We ran r²SCAN+rVV10//rev-vdW-DF2 on the reaction Ni(dmap)2* → Ni(dmap)* + dmap* on Al-terminated NiAl(100) (dmap: 1-dimethylamino-2-propoxide) (remark: the same calculation in rev-vdW-DF2 missed its lab check; a bond is so stretched that an adsorbate may be little more than its pieces) and found that its activation barrier from the adsorbed reactant is 0.26 eV.
We ran r2SCAN on the O–P complex (O$_{\mathrm{Se}}$–P$_{\mathrm{Se}}$) in 2H-Se$_2$W (2H polytype, at the measured lattice, charge 0, C1 symmetry, atom: the defect's P, with 3 W as neighbours) and found that its on-site force constant (stiffest axis, with all other atoms held) is 13.6 eV/Å², its on-site force constant (middle axis, with all other atoms held) is 12.8 eV/Å² and its on-site force constant (softest axis, with all other atoms held) is 12.3 eV/Å².
When an O atom (in ClOV; bonded to V; accepting an H bond from O) of the adsorbed product of the step O-VOCl2* + H → O-VOCl* + HCl (earlier: VOCl3 binds at O-H and loses Cl as HCl) on hydroxylated α-cristobalite SiO$_2$(101) (single silanols, 4.9 OH/nm²) (0.61 nm⁻² coverage) is calculated with r²SCAN ΔSCF on r²SCAN+rVV10 geometries (remark: its lab check passed, but had no case like this; the product may have lower forms), the core-level O 1s binding energy (from the vacuum level of the adsorbate-free surface, calibrated to one measured line) is 536.78 eV, the core-level O 1s binding-energy shift (relative to the substrate's own line) is -1.19 eV, the initial-state part of the O 1s shift (relative to the substrate's own line) is 0.03 eV and the final-state (screening) part of the O 1s shift (relative to the substrate's own line) is -1.22 eV.
We ran DD-RSH-CAM on Gd on Mg's site in MgZnSe2 (space group P-4m2) (an ordered alloy) (remark: a charge may not be stable; a further charge may be stable; this method missed its lab check) and found that its lowest stable charge is -1 e.
We ran r²SCAN+rVV10 on the etch step (*Ge)3GeH + Br2(g) → (*Ge)2GeHBr + *GeBr (Br2 breaking the Ge-Ge back bond) on slab of Ge(111) whose top-layer atoms are each capped with one H (simulation cell of 1.25 nm²) (remark: its k-points omit Γ, so the gap may be too wide) and found that its highest occupied level of the slab (before the step, relative to vacuum) is -4.69 eV and its lowest unoccupied level of the slab (before the step, relative to vacuum) is -3.21 eV.
We ran rev-vdW-DF2 on RuCl(CO)$_3$ on Al/Ru-terminated RuAl(110) (remark: this method missed its lab check) and found that its formation energy (against Ru(s), CH4(g), H2O(g), HCl(g) and H2(g)) is 1.79 eV.
When wurtzite BeO with Mg on 25% of the cation sites (stress-free, one quasi-random Be36Mg12O48 cell, lowest unconstrained path found for polarization reversal in 48 formula units) is calculated with r2SCAN (remark: not checked against measurements), the switching barrier is 40.1 meV per formula unit.
When the vapor-phase conversion of InHF$_2$ and SiH$_4$ into InH$_2$F and SiH$_3$F by exchange of ligands is calculated with ωB97M-V//ωB97X-D3(BJ) (remark: not checked against measurements), the activation enthalpy at 298 K (from separated reactants, singlet path) is 0.4 kJ/mol.
When Bi on Mo's site in MoP (space group P-6m2) is calculated with r2SCAN (remark: not checked against measurements), the solution energy (against bulk Bi and bulk Mo) is 6.19 eV.
We ran LAK on r²SCAN geometries on an O atom (bonded to 1 Ga and 3 Zn; to 1 Ga and 2 Zn without the defect; 2.66 Å from the defect) at an O vacancy holding two H (charge +2; as one H on metal and a hydroxyl; the missing O was bonded to 1 In, 1 Ga and 1 Zn; nearest metals Ga at 2.1 Å, Zn at 2.2 Å, In at 2.7 Å, Ga at 2.8 Å and Zn at 3.1 Å) in amorphous In-Ga-Zn oxide (In:Ga:Zn = 1:4:1) (remark: such values missed their lab check; a learned potential made the glass) and found that its quadrupole coupling C_Q of ¹⁷O is -2.59 MHz.
We ran r2SCAN on Na migration by the vacancy mechanism in ZrB2 (space group P6/mmm) (on Zr's site, paired with a vacancy of Zr, rich limits set by the pure elements or spontaneous vacancies, ignoring other compounds) (remark: this method missed its lab check; may not be converged with the cell's size; a lower, disordered structure isn't counted; diffusion in real samples may be far faster) and found that its activation energy of diffusion with equilibrium vacancies (Zr-rich) is 10.62 eV and its activation energy of diffusion with equilibrium vacancies (B-rich) is 7.42 eV.
We ran r²SCAN on HSE06 geometries on the Sn–Cu complex (Sn$_{\mathrm{Hf}}$–Cu$_{\mathrm{i}}$) in monoclinic HfO$_2$ (charge 0, spin 1/2, about C1 symmetry, nucleus: Hf with 7 O at 2.02 to 2.26 Å, 3.91 Å from the atom with the most spin) (remark: hardly checked against measurements for such a metal; this charge is never the stable one; the isotropic part lacks core polarization) and found that its isotropic ¹⁷⁷Hf hyperfine coupling a is 5.83 MHz and its axial ¹⁷⁷Hf hyperfine coupling b (A∥ = a + 2b) is 0.78 MHz.